## amorphous SiO$_2$ surface bearing 4.1 OH groups per nm², reaction O-H* + MoO2Cl2 → O-MoO2Cl* + HCl at a full inhibitor layer of pyridine (bound by pyridine → pyridine*; 2.1 per nm²), supercell area 1.45 nm², p$_{gas}$ = 10 Pa
transition-state theory on HSE06-D3(BJ)//r²SCAN+rVV10 results
remark: not checked against measurements; one patch of a glass that a learned potential made; the slab has a lower form; with estimated vibrations
log10 of the net rate per site in s⁻¹ at 250 °C, ignoring competing reactions: 0.9
log10 of the net rate per site in s⁻¹ at 400 °C, ignoring competing reactions: 0.7
log10 of the net rate per site in s⁻¹ at 550 °C, ignoring competing reactions: 0.5

## amorphous Al$_2$O$_3$ surface bearing 7.2 OH groups per nm², reaction C4H11Si* + H* → C4H10 + H2Si* at a full inhibitor layer of butylsilane (bound by SiH3(nBu) + H* → SiC4H11* + H2; 2.7 per nm²), 1.11 nm² supercell
transition-state theory on ωB97M-V//r²SCAN+rVV10 results
remark: r2SCAN+rVV10 missed its lab check on layers' densities and losses; one patch of a glass that a learned potential made; the loss may only thin the layer; the slab has a lower form; with estimated vibrations
log10 of the net rate per site in s⁻¹ at 150 °C, ignoring competing reactions: -8.8
log10 of the net rate per site in s⁻¹ at 250 °C, ignoring competing reactions: -4.7
log10 of the net rate per site in s⁻¹ at 350 °C, ignoring competing reactions: -1.8
log10 of the net rate per site in s⁻¹ at 450 °C, ignoring competing reactions: 0.2

## amorphous Si$_3$N$_4$ with surface densities of 4.3 NH$_2$ and 4.3 NH per nm², reaction C5H7O2* + H* → Hacac at a full inhibitor layer of acetylacetone (enol) (bound by Hacac + NH2* → C5H7O2* + NH3; 3.4 per nm²), 1.16 nm² supercell
transition-state theory on ωB97M-V//r²SCAN+rVV10 results
remark: r2SCAN+rVV10 missed its lab check on layers' densities and losses; a higher saddle may lie on the way; from a constrained structure, not a true saddle; its edge-sharing tetrahedra may be unusually reactive; one patch of a glass that a learned potential made; the loss may only thin the layer; the product isn't quite the equation's; the slab has a lower form; with estimated vibrations
log10 of the net rate per site in s⁻¹ at 150 °C, ignoring competing reactions: -40.1
log10 of the net rate per site in s⁻¹ at 250 °C, ignoring competing reactions: -29.9
log10 of the net rate per site in s⁻¹ at 350 °C, ignoring competing reactions: -22.9
log10 of the net rate per site in s⁻¹ at 450 °C, ignoring competing reactions: -17.9

## bare Ru(0001), reaction [C2F3O2]* + HfCp(NMe2)3 → NMe2* + [C2F3O2]Hf(C5H5)(NMe2)2* (HfCp(NMe2)3 = (cyclopentadienyl)tris(dimethylamido)hafnium) at a full inhibitor layer of CF3COOH (bound by CF3COOH → C2O2F3* + ½ H2; 6.3 per nm²), 1.57 nm² cell, gas at 10 Pa
transition-state theory on rev-vdW-DF2//r²SCAN+rVV10 results
remark: not checked against measurements; a surface atom is drawn up, over an unknown barrier; from a constrained structure, not a true saddle; its electronic state is in doubt; the adsorbed precursor is ionized, so this holds only at about one per cell; the final products' energy is unknown; with estimated vibrations
log10 of the net rate per site in s⁻¹ at 150 °C, ignoring competing reactions: -101.0
log10 of the net rate per site in s⁻¹ at 250 °C, ignoring competing reactions: -83.0
log10 of the net rate per site in s⁻¹ at 350 °C, ignoring competing reactions: -70.8

## clean W(110), reaction HfI4 → HfI3* + I* at a full inhibitor layer of acetic acid (bound by AcOH → C2H3O2* + ½ H2; 7.4 per nm²), less one molecule per cell,, supercell area 1.48 nm², p$_{gas}$ = 10 Pa
transition-state theory on r²SCAN+rVV10 results
remark: not checked against measurements; the inhibitors move aside, over an unknown barrier; the product can fall back, so it assumes a further step that takes 1 s; with estimated vibrations
log10 of the net rate per site in s⁻¹ at 150 °C, ignoring competing reactions: -25.7
log10 of the net rate per site in s⁻¹ at 250 °C, ignoring competing reactions: -23.6
log10 of the net rate per site in s⁻¹ at 350 °C, ignoring competing reactions: -22.0